Computed values

Within LAK on r2SCAN geometries, a Ga atom (with a share of the trapped electrons; neighbours O at 1.84, 1.88 and 1.96 Å; nearest metal Zn at 2.66 Å; 1.52 Å from the defect) at an O vacancy (charge 0; the missing O was bonded to 1 In, 1 Ga and 2 Zn; nearest metals Ga at 1.5 Å, Zn at 1.7 Å, In at 2.3 Å, Zn at 2.6 Å and Zn at 3.3 Å) in amorphous InGaZnO4 (remark: such values missed their lab check; a learned potential made the glass) is found to have a ⁷¹Ga quadrupolar coupling constant C_Q of 16.9 MHz and an electric field gradient asymmetry parameter of 0.17.